## Ni2Ir in Cmcm, face: (1 1 0)
r2SCAN meta-GGA results
mean surface energy of the equilibrium shape: 2.28 J/m²
flatness of the equilibrium shape: 1.02
elongation of the equilibrium shape: 1.01
sphericity of the equilibrium shape: 0.92
formation energy of a 5 nm particle: 0.253 eV per atom
share of the equilibrium shape on {110}: 5 %